First-principles data

## VCoB2 (space group I-4m2)
PET-MAD-S 1.6 (machine-learned potential) results
volume: 8.3 Å³ per atom

## BrCl5Cs2InSb (space group I4mm, No. 107)
GGA-PBE results
formation energy: -1.39 eV per atom

## Ag2SeBr6 (space group Fm-3m)
GGA-PBE results
remark: doubtful: it includes the strain energy of another functional's geometry
formation energy: -0.05 eV per atom

## HfO8Ti2Zr (space group P-4m2, No. 115)
GGA-PBEsol results
volume: 12.7 Å³ per atom